{"formula": "amorphous In-Ga-Zn-O (In:Ga:Zn = 3:1:2)", "case": "Zn atom (neighbours O at 1.91, 1.94, 2.00 and 2.04 Å; nearest metal In at 3.05 Å; 4.03 Å from the defect) at interstitial H (charge 0; as H on metal; nearest metals Zn at 1.9 Å, In at 2.1 Å, In at 2.4 Å, Zn at 2.8 Å and In at 3.3 Å)", "xc": "HSE06 on r2SCAN geometries", "remark": "a learned potential made the glass; the structure isn't a minimum in HSE06; this form is never the stable one in HSE06", "net s spin on the atom (in its PAW sphere) [electrons]": -0.001, "net p spin on the atom (in its PAW sphere) [electrons]": 0.003, "net d spin on the atom (in its PAW sphere) [electrons]": 0.007}
{"formula": "SiBr2Cl* → SiBrCl* + Br* on the Si-terminated NbSi2(10-12) surface", "xc": "rev-vdW-DF2", "remark": "not checked against measurements", "reaction energy (each species adsorbed separately) [eV]": -0.41}
{"formula": "bare W(110) surface", "case": "reaction HfCp(OMe)3 → Hf(C5H5)(OMe)2* + OMe* (HfCp(OMe)3 = (cyclopentadienyl)trimethoxohafnium) at a full inhibitor layer of butanethiol (bound by BuSH → C4H9* + S* + ½ H2; 2.7 per nm²), supercell area 1.48 nm², p_gas = 10 Pa", "xc": "transition-state theory on r2SCAN+rVV10", "remark": "not checked against measurements; no saddle was found; the inhibitors move aside, over an unknown barrier; the product can fall back, so it assumes a further step that takes 1 s; the products lie above the transition state; with estimated vibrations", "log10 of the net rate per site in s⁻¹, ignoring competing reactions (150 °C)": -24.2, "log10 of the net rate per site in s⁻¹, ignoring competing reactions (250 °C)": -23.2, "log10 of the net rate per site in s⁻¹, ignoring competing reactions (350 °C)": -22.6}
{"formula": "wurtzite GaN", "sg": "P63mc", "case": "F on N's site next to O on N's site, charge +1", "xc": "DFT-r2SCAN", "Bader charge of Ga (one atom 3.8 Å from the defect's centre) [e]": 1.66, "Bader charge of N (mean over 2 atoms 4.0 Å from the defect's centre) [e]": -1.60, "Bader charge of Ga (one atom 4.4 Å from the defect's centre) [e]": 1.63, "Bader charge of N (mean over 2 atoms 4.4 Å from the defect's centre) [e]": -1.61, "Bader charge of Ga (one atom 4.7 Å from the defect's centre) [e]": 1.63, "Bader charge of N (one atom 4.9 Å from the defect's centre) [e]": -1.61}
{"formula": "amorphous SiBCN with 8% H (modelled as Si28B24N54C8H10)", "case": "one Kr atom", "xc": "transition-state theory on r2SCAN+rVV10", "remark": "not checked against measurements; the glass is a bond-switching model; uncertain by an order of magnitude or more; a real film may be far more permeable", "log10 of the permeability in mol/(m s Pa) (dilute gas, 200 °C, median over 5 cells)": -38.1, "log10 of the permeability in mol/(m s Pa) (dilute gas, 400 °C, median over 5 cells)": -31.0}
{"formula": "F-terminated Si(100)-(2×1) (one F per dimer atom)", "case": "one impact of a neutral 25 eV Ar atom, incident along the normal, aimed at a point 0.1 Å from the highest Si atom, on a line that passes 0.59 Å from F 1.5 Å above the top and 0.10 Å from Si at the top, slab at 0 K", "xc": "r2SCAN molecular dynamics", "remark": "not checked against measurements; one trajectory, not a mean", "kinetic energy of the reflected Ar [eV]": 0.75, "share of its energy that the reflected Ar keeps [%]": 3.0, "exit angle of the reflected Ar (from the normal) [degrees]": 6, "scattering angle of the reflected Ar (from its incident direction) [degrees]": 174}
{"formula": "amorphous In-Ga-Zn-O (In:Ga:Zn = 10:1:1)", "case": "O atom (bonded to 2 In and 1 Zn; 2.75 Å from the defect) at interstitial H (charge -1; as H on metal; nearest metals In at 1.8 Å, In at 2.1 Å, In at 2.9 Å, In at 2.9 Å and In at 3.2 Å)", "xc": "HSE06 on r2SCAN geometries", "remark": "such values missed their lab check; a learned potential made the glass; usually not the lowest form at this charge", "quadrupole coupling C_Q of ¹⁷O [MHz]": 4.85}
{"formula": "adsorbate-free Cu(111) against model SiOCH (methylated a-SiO2, 2.8 Si-bound CH3 and 1.4 OH per square nanometre)", "case": "initial uptake of RuO4 after the inhibitor 2,2,6,6-tetramethyl-3,5-heptanedione (enol) (100 Pa; a full layer wherever it stays), precursor supplied at 10 Pa", "xc": "transition-state theory on rev-vdW-DF2//r2SCAN+rVV10 (no better than guessing on published processes)", "remark": "this method missed its lab check on sticking probabilities; first steps on ideal surfaces, not a film's selectivity; one patch of a glass that a learned potential made; the slab may have a lower form; this approach missed its lab check on selectivity; uptake on Cu(111) may be too high; uptake on SiOCH may be too low", "log10 of the uptake rate on Cu(111) over that on SiOCH (150 °C)": 13.8, "log10 of the uptake rate on Cu(111) over that on SiOCH (250 °C)": 11.9, "log10 of the uptake rate on Cu(111) over that on SiOCH (350 °C)": 10.6}
{"formula": "InAs (F-43m) with C on 3.12% of the As sites (5.6×10²⁰ cm⁻³)", "case": "periodic array of neutral dopants, at the undoped r2SCAN+rVV10 lattice", "xc": "DFT-r2SCAN", "remark": "not checked against measurements", "change from spin-orbit coupling in the Fermi level's depth in the band (undoped host with as many holes in rigid bands) [eV]": 0.095}
{"formula": "HfO2 glass", "case": "reaction Hf-O + CH3OH → Hf-OCH3 + H-O of one molecule with one Hf-O bond, breaking one 2.25 Å bond picked to give a low-energy product, where the target Hf has 6 bonds to O and the outgoing O has 3 to Hf, the breaking one meeting the others at 106° and 140°", "xc": "r2SCAN+rVV10", "remark": "this method missed its lab check on reaction energies; a learned potential made the glass; other bonds change too; the search is unsure in glasses with a metal; the molecule splits at another bond first; the attacked bond doesn't fully break", "reaction energy (from the free gas and the empty glass, negative if favourable) [eV]": -0.35}
{"formula": "gas-phase dissociative ionization e⁻ + In(hfac) → In + hfac⁺ (rearranged) + 2 e⁻", "case": "hfac: hexafluoroacetylacetonato", "xc": "B2GP-PLYP-D3(BJ)//ωB97X-D3(BJ)", "remark": "not checked against measurements", "thermochemical threshold energy at 0 K [eV]": 14.47}
{"formula": "reaction SiCl* → Cl* + Si* on Sc/Si-terminated ScSi(010) (axes c < a < b)", "xc": "harmonic transition-state theory on RPBE//rev-vdW-DF2", "remark": "a bond is so stretched that an adsorbate may be little more than its pieces", "log10 of the forward rate constant in s⁻¹ (200 °C)": 12.6, "log10 of the forward rate constant in s⁻¹ (300 °C)": 12.5, "log10 of the forward rate constant in s⁻¹ (400 °C)": 12.5}
{"formula": "wurtzite-structure Al0.75Sc0.25N with 16.7% of its cation sites occupied by Ga", "case": "zero stress, one Al28Sc12Ga8N48 special quasirandom structure (SQS)", "xc": "DFT-HSE06", "static permittivity perpendicular to c (at fixed strain)": 9.15, "static permittivity along c (at fixed strain)": 11.83}
{"formula": "metathesis reaction TaCl5 + Zn(C2H5)2 → Ta(C2H5)Cl4 + Zn(C2H5)Cl in the gas phase", "xc": "collision theory for hard spheres 5 Å across", "remark": "not checked against measurements; no saddle was found, and the real rate may be far lower", "log10 of an upper bound on the rate constant in cm³ molecule⁻¹ s⁻¹ (100 °C, high-pressure limit)": -9.6, "log10 of an upper bound on the rate constant in cm³ molecule⁻¹ s⁻¹ (200 °C, high-pressure limit)": -9.6, "log10 of an upper bound on the rate constant in cm³ molecule⁻¹ s⁻¹ (300 °C, high-pressure limit)": -9.5, "log10 of an upper bound on the rate constant in cm³ molecule⁻¹ s⁻¹ (400 °C, high-pressure limit)": -9.5}
{"formula": "zinc-blende GaSb", "case": "Al_Ga center, with 1 × 10²⁰ cm⁻³ of charge-neutral defects", "xc": "PBEsol (partly with r2SCAN force constants) + T-matrix and Boltzmann transport", "remark": "the same calculation in r2SCAN missed its lab check; the host's gap nearly or wholly closes in this functional", "mean phonon-defect scattering rate (0.5 THz) [ns⁻¹]": 0.0092, "mean phonon-defect scattering rate (1 THz) [ns⁻¹]": 0.22, "mean phonon-defect scattering rate (1.5 THz) [ns⁻¹]": 4.8, "mean phonon-defect scattering rate (2 THz) [ns⁻¹]": 11, "mean phonon-defect scattering rate (3 THz) [ns⁻¹]": 1.6}
{"formula": "the reaction SiBrI* → SiBr* + I* on Si-terminated C49-TiSi2(021) (axes a < c < b)", "xc": "RPBE//rev-vdW-DF2", "remark": "the saddle has no imaginary mode on a rigid slab", "activation barrier from the adsorbed reactant [eV]": 0.01}
{"formula": "orthorhombic Li7Ge2 (lithium germanide)", "sg": "No. 65", "case": "r2SCAN-optimized geometry with lattice parameters c < a < b", "xc": "DFT-HSE06", "mean Fermi velocity [×10⁵ m/s]": 6.63}
{"formula": "the gas-phase dissociative ionization e⁻ + GeHI → GeI + H⁺ + 2 e⁻", "xc": "PBE0-D3(BJ)//ωB97X-D3(BJ)", "remark": "not checked against measurements", "thermochemical threshold energy at 0 K [eV]": 16.27}
{"formula": "ZrO2 in space group Pca2₁ (No. 29)", "case": "coherently strained (011) film, +1% biaxial, single ferroelectric domain, 1-axis long, 3-axis parallel to the fluorite-referenced polarization", "xc": "DFT (LDA)", "remark": "not checked against measurements", "piezoelectric constant d33,f of a clamped film (along its normal) [pm/V]": -2.42}
{"formula": "gas-phase dissociative electron attachment e⁻ + Hf(NMe2)3 → Hf(NMe2)2⁻ + NMe2", "xc": "r2SCAN-D4//ωB97X-D3(BJ)", "remark": "not checked against measurements", "thermochemical threshold energy at 0 K [eV]": 3.67}
{"formula": "zinc blende Al0.83Sc0.17N with In on 2.08% of the cation sites", "case": "stress-free, one quasi-random Al39Sc8InN48 cell", "xc": "r2SCAN+rVV10", "remark": "not checked against measurements", "energy relative to the wurtzite phase [meV per formula unit]": 70.5}
{"formula": "amorphous In-Ga-Zn-O (In:Ga:Zn = 1:3:6)", "case": "Zn atom (bonded to 3 O and 1 H; to 4 O without the defect; 1.74 Å from the defect) at an O vacancy holding one H (charge +1; as H on metal; the missing O was bonded to 1 Ga and 2 Zn; nearest metals Ga at 1.8 Å, Zn at 1.9 Å, Zn at 2.3 Å, Zn at 2.6 Å and Ga at 3.3 Å)", "xc": "LAK on r2SCAN geometries", "remark": "such values missed their lab check; a learned potential made the glass", "quadrupole coupling C_Q of ⁶⁷Zn [MHz]": -27.4}
{"formula": "gaseous Ir(thd)(CO)⁻", "case": "doublet, anion of: carbonyl(2,2,6,6-tetramethyl-3,5-heptanedionato)iridium", "xc": "ωB97X-D3(BJ)", "shortest Ir-O distance (center to ligand) [Å]": 2.115, "longest Ir-O distance (center to ligand) [Å]": 2.349, "Ir-C distance (center to ligand) [Å]": 1.779, "smallest C-Ir-O angle [degrees]": 107, "largest C-Ir-O angle [degrees]": 172, "O-Ir-O angle [degrees]": 81}
{"formula": "amorphous In-Ga-Zn-O (In:Ga:Zn = 2:1:2)", "case": "O atom (bonded to 2 Ga and 1 Zn; 2.77 Å from the defect) at an O vacancy holding one H (charge -1; as H on metal; the missing O was bonded to 2 Ga and 1 Zn; nearest metals Zn at 1.7 Å, Ga at 1.8 Å, Ga at 2.6 Å, Zn at 2.9 Å and In at 3.2 Å)", "xc": "DFT-r2SCAN", "remark": "not checked against measurements; a learned potential made the glass; it may ionize in a larger cell; metals trap two of the electrons, and in HSE06 such forms are almost never as stable as charge +1; includes a lasting rearrangement of the glass; without the cell's charged background, about 0.2 eV higher per unit of positive charge; with the core hole its sign may differ", "initial-state O 1s binding-energy shift (relative to its element's mean in the defect-free film) [eV]": 0.21, "initial-state O 1s binding-energy shift (relative to the same atom without the defect) [eV]": 0.04}
{"formula": "HfCp2Me2 adsorbed on bare Mo(110)", "case": "not dissociated, surface concentration 0.89E14 cm-2", "xc": "rev-vdW-DF2", "remark": "partly dissociated, with a bond stretched by over 18%; at best metastable, as a reacted form is lower in r2SCAN+rVV10", "shortest bond from adsorbate Hf to surface Mo [Å]": 2.76}
{"formula": "elementary step AlF2* + * → AlF* + F* on Ir(111)", "xc": "rev-vdW-DF2", "remark": "this method puts whole depositions too far uphill", "reaction energy (each species adsorbed separately) [eV]": 1.07}
{"formula": "the gas-phase dissociative ionization e⁻ + tBuF → CH3CFCH3 + CH3⁺ + 2 e⁻", "case": "parent molecule: tert-butyl fluoride", "xc": "PBE0-D3(BJ)//ωB97X-D3(BJ)", "thermochemical threshold energy at 0 K [eV]": 13.62}
{"formula": "conversion of CH3C(O)OOH and SiF3(SnH3) to CH3COOH and SiF3(OSnH3) in an aqueous medium", "case": "purely implicit solvation in pure water, undissociated molecules at 1 M", "xc": "DLPNO-CCSD(T)/CBS//B3LYP-D4 plus ωB97M-V/SMD solvation", "remark": "checked against only a few measurements", "Gibbs energy of reaction at 25 °C [kJ/mol]": -489.9}
{"formula": "dried a-SiO2 slab with a free OH coverage of 1.4 nm⁻² and strained Si exposed at the surface", "case": "S atom (bonded to H and C, and to Si of the surface) of intact adsorbed EtSH, adsorbed at a surface density of 0.69 × 10¹⁴ per cm²", "xc": "HSE06 ΔSCF on r2SCAN+rVV10 geometries", "remark": "not checked against measurements; one small patch, and a learned potential made the glass; the surface is metastable, as it has a lower form; at best metastable, as a reacted form is lower", "core-level S 2p3/2 binding-energy shift (relative to S bonded to H and C in gaseous EtSH) [eV]": 1.78}
{"formula": "amorphous Ti35Al15N50 with one added Mo atom", "case": "largest-void insertion with ionic relaxation, mean of the per-site values", "xc": "PBEsol on r2SCAN geometries", "remark": "not checked against measurements; a learned potential made the glass", "solution energy (against bulk Mo) [eV]": 0.74}
{"formula": "tetragonal (P42/nmc) ZrO2 with Ni on 3.12% of the cation sites and compensating vacancies on 1.56% of the O sites", "case": "stress-free, one quasi-random Zr31NiO63 cell", "xc": "DFT-r2SCAN", "remark": "the same calculation in r2SCAN+rVV10 missed its lab check", "energy relative to the polar Pca21 phase [meV per formula unit]": 23.0}
{"formula": "amorphous TiO2 with 4.1 OH/nm²", "case": "reaction O-[C5H13O2Si]* + MoO2Cl2 → O-MoOCl2(O[C5H13O2Si])* at a full inhibitor layer of trimethoxy(propyl)silane (bound by Si(nPr)(OMe)3 + H* → SiC5H13O2* + CH4O; 2.0 per nm²), lateral cell area: 1.46 nm²", "xc": "optB88-vdW//r2SCAN+rVV10", "remark": "not checked against measurements; one patch of a glass that a learned potential made", "reaction energy (from the separated reactants to the adsorbed products) [eV]": -0.60}